{"compound": "the reaction MoO(NH3)Cl4* → MoO(HCl)(NH2)Cl3* on Mo/N-terminated β-Mo2N(001)", "method": "harmonic transition-state theory on rev-vdW-DF2", "remark": "this method missed its lab check on barriers", "decadic logarithm of the forward rate coefficient in s⁻¹ at 200 °C": -5.2, "decadic logarithm of the forward rate coefficient in s⁻¹ at 300 °C": -2.4, "decadic logarithm of the forward rate coefficient in s⁻¹ at 400 °C": -0.3}